Computed values

At the HSE06@PBE level, CdPbSeTe (R3m, #160) shows a calculated band gap of 1.3 eV.

According to rev-vdW-DF2, Mn3Ni3AsP2 (P-6) (+2.4% biaxial strain in the (0001) plane) has a magnetic moment of 0.8 μB/atom.

At the PET-OMat-S (machine-learned potential) level, MnO6Sr2Zr (P4/mmm, #123) (remark: not the ground state) shows a lowest optical phonon at the zone centre (negative if imaginary) of 45.16 cm⁻¹.

According to GGA-PBE, Ti2W3 (Fmmm) (-0.75% biaxial strain in the (010) plane) has a density of states within about 0.2 eV of the Fermi level of 1.138 states/eV per atom, an energy relative to the unstrained cell of 2.144 meV/atom and a mean in-plane stress, positive in tension of -2.628 GPa.

At the PET-OMat-S (machine-learned potential) level, spinel CdSe4Y2 (Fd-3m, #227) shows a longitudinal speed of sound in a polycrystal of 3.914 km/s, a transverse speed of sound in a polycrystal of 1.904 km/s and an elastic Debye temperature of 206.4 K.

At the r²SCAN level, Ca3LaGe8 (P-4m2) (+0.5% biaxial strain in the (100) plane) shows a lattice constant c of 13.92 Å, a density of 4.903 g/cm³, a mean distance to the nearest neighbour of 2.672 Å, a shortest distance from Ca to its first shell of neighbours of 3.158 Å and a longest distance from Ca to its first shell of neighbours of 3.429 Å.

At the GGA-PBEsol level, ordered Sc0.5In0.5N (Cm, #8) (-2.4% uniaxial strain along [100]) shows a calculated band gap of 0.8 eV.

At the vdW-DF-cx level, Hg3SeTe2 (P3m1) (remark: doubtful: it includes the strain energy of another functional's geometry) shows a formation energy of -0.1 eV/atom.

According to Stillinger-Weber (force field), Cd2SSe (P3m1) has a volume of 26 Å³/atom.

At the PBE+D3(BJ) level, AsAuBrIn (P3m1, #156) (on the lattice of AuInAsI) shows a mean distance to the nearest neighbour of 2.622 Å and a mean distance from the Br site to its 3 nearest neighbours of 2.907 Å.

At the r²SCAN level, a two-dimensional (2D) nanosheet of S2Se3SnTeZr2 shows an electron affinity of 5.5 eV.

At the r²SCAN level, ordered W0.75Mo0.25Ge0.25Si1.75 (Cm, #8) (+3.6% biaxial strain in the (001) plane) shows a density of states within about 0.4 eV of the Fermi level of 0.131 states/eV per atom, an energy relative to the unstrained cell of 52.84 meV/atom and a mean in-plane stress, positive in tension of 16.04 GPa.